At the r²SCAN+D3(BJ) level, a neutral vacancy on the tungsten sublattice (V_W) in NbWS2Se2 (space group No. 187) (24-atom cell, from the pure elements) shows a defect formation enthalpy ΔHf of 4.87 eV.
According to r2SCAN meta-GGA, a (010)-oriented surface of TiGeSi (space group No. 14) (7.3 Å film) has a vacuum work function of 3.97 eV.
According to r2SCAN meta-GGA, a (001)-oriented surface of Ta2NbGe6 (space group No. 21) (13.6 Å film) has a DOS within ~0.2 eV of EF of 0.609 states/eV per atom.
According to HSE06 hybrid DFT, a two-dimensional (2D) nanosheet of InSe has a calculated width of the largest electronic gap close to EF of 2.209 eV and a calculated gap between the highest occupied and lowest unoccupied levels of 2.209 eV.
According to DFT-LDA, a neutral interstitial copper atom (Cu_i) in ordered Sn0.1Ge0.1Si0.8 (space group No. 160) (30-atom cell, from the pure elements) (remark: doubtful: it includes the strain energy of another functional's geometry) has a defect formation enthalpy ΔHf of 1.38 eV.
At the PW91 level, a (11-20)-oriented surface of ordered Ba0.5Ca0.5F2 (space group No. 166) (8.3 Å film) shows an electron affinity of 1.01 eV.
According to GGA-PBE, a (010)-oriented surface of ScInS3 (space group No. 8) (5.7 Å film) has a nearest-neighbor distance averaged over all atoms of 2.440 Å, a slab thickness between the outermost nuclei of 6.689 Å and a shortest interatomic contact of 2.317 Å.
At the GGA-PBEsol level, ThAgPO (space group No. 129) shows a DOS within ~0.4 eV of EF of 0.036 states/eV per atom.
According to GGA-PBEsol, a (11-20)-oriented surface of CeTiS2 (space group No. 166) (7.5 Å film) has a nearest-neighbor distance averaged over all atoms of 2.466 Å, a slab thickness between the outermost nuclei of 5.827 Å and a shortest interatomic contact of 2.288 Å.
At the GGA-PBEsol level, Al substituting for Co (6-fold site) in Hf4Co7Ge6 (space group Im-3m) (1 in 14) shows a substitution energy E_sub of 2.05 eV.
According to optB86b-vdW, a two-dimensional (2D) nanosheet of FePTe3 (space group No. 12) (2 layers) (remark: doubtful) has a DOS within ~0.2 eV of EF of 0.588 states/eV per atom.
According to PET-OMat-S+D3(BJ) (machine-learned potential), Ga5AlSb6 (space group No. 21) has a modulus of rigidity (Hill average) of 30.49 GPa and a modulus of elasticity (Hill average) of 75.70 GPa.
At the PBE+D3(BJ) level, a sheet of gamma-GaSe (space group R3m) (4 layers) shows a nearest-neighbor distance averaged over all atoms of 2.467 Å, a thickness between the outermost atoms of 28.64 Å and a mean interlayer distance of 7.939 Å.
At the PET-MAD-S 1.6+D3(BJ) (machine-learned potential) level, Li2Mo6P3Cl3 (space group No. 6) shows a lowest optical-branch frequency at the BZ center (negative for an imaginary mode) of 64.12 cm^-1.
At the GGA-PBE level, neutral arsenic on the gallium site (As_Ga) (site 3 of 5) in In2Ga5As7 (space group No. 1) (28-atom cell) shows an average outward movement of the atoms coordinating the defect site of 0.106 Å and a maximum displacement of a host atom from its unrelaxed position of 0.132 Å.
According to PET-OMat-S (machine-learned potential), a sheet of In5GaTe4Se2 has an E_form of -0.41 eV/atom.
At the r2SCAN meta-GGA level, a tungsten dopant on a tantalum site (W_Ta) (3-fold site) in ordered Ta0.5Nb0.5N (space group No. 174) (11.1% W) shows a unit cell dimension a of 5.216 Å, a cell parameter along the c axis of 5.819 Å, a doped-site bond distance d_avg, averaged over the 3 nearest neighbours of 2.004 Å and a per-atom volume change ΔV/V0 of -0.250 %.
According to DFT-LDA, a (100)-oriented surface of Co2NiSi6 (space group No. 71) (7.5 Å film) has a vacuum work function of 5.21 eV.
According to GGA-PBEsol, a (010)-oriented film of ordered W0.5Mo0.5Si2 (about 8 Å thick ({001} on the underlying tetragonal axes), with Al for the outermost Si) (remark: doubtful) has a DOS within ~0.2 eV of EF of 0.772 states/eV per atom.
At the SevenNet-l3i5 (machine-learned potential) level, Mg2Pt3O8 (space group No. 166) shows a modulus of rigidity (Hill average) of 31.33 GPa, a modulus of elasticity (Hill average) of 86.31 GPa, a C11 of 219.6 GPa, a C12 of 99.28 GPa, a C13 of 58.52 GPa and a C33 of 194.5 GPa.
At the PBEsol+D3 level, a sheet of TlGaS2 (space group P3m1) (1 layer) shows a calculated lowest direct bandgap of 1.179 eV. As measured, bulk TlGaS2 (monoclinic, C2/c) has a smallest direct gap of 2.62 eV (single crystal, low temperature, exciton peak plus estimated exciton binding energy, exciton absorption).
At the GGA-PBEsol level, a nitrogen dopant on an oxygen site (N_O) (site 1 of 6) in Mg3Al2O6 (space group No. 160) (5.56% N) shows a unit cell dimension a of 3.146 Å, a cell parameter along the c axis of 40.63 Å, a doped-site bond distance d_avg, averaged over the 4 nearest neighbours of 1.974 Å and a per-atom volume change ΔV/V0 of 0.815 %.
According to GGA-PBEsol, a (110)-oriented surface of chalcopyrite CuGaSe2 (7.9 Å film) has an ionization energy of 5.18 eV.
At the PBE+D3(BJ) level, Br substituting for Te in Hf3Se4Te2 (space group P-3m1) (1 in 8) shows a substitution energy E_sub of -0.87 eV.